{"compound": "bare amorphous InGaZnO4", "system": "Cl atom (bonded to Zr, and to Ga of the surface) of intact adsorbed ZrCl4, coverage 0.86 per nm²", "method": "r2SCAN+rVV10", "remark": "one small patch, and a learned potential made the glass", "Cl–Zr bond length [Å]": 2.46, "length of the Cl-Ga bond to the substrate [Å]": 2.59, "z − z(top heavy atom of the adsorbate-free surface) [Å]": 0.4}